With r2SCAN+rVV10, we obtain for the reaction O-H* + SiMe4 → O-SiMe3* + CH4 (first ligand exchange) on α-cristobalite SiO2(101) surface with 4.9 single silanol groups/nm² (in-plane supercell area of 1.63 nm²) (remark: charges from the smooth valence density) a Bader charge of the reacting O atom at the transition state of -1.53 e, a Bader charge of the reacting H atom at the transition state of 0.18 e, a Bader charge of the reacting Si atom at the transition state of 2.74 e and a Bader charge of the reacting C atom at the transition state of -0.35 e.